Simulation summary

| Crystal | Space group | System | Functional | Mean nearest-neighbour distance [angstrom] | z_max − z_min of the slab's atomic positions [angstrom] | Minimum interatomic distance [angstrom] |
|---|---|---|---|---|---|---|
| WMn (010) | Cmm2 | 4.2 Å thick film | DFT-PBEsol | 2.458 | 2.267 | 2.348 |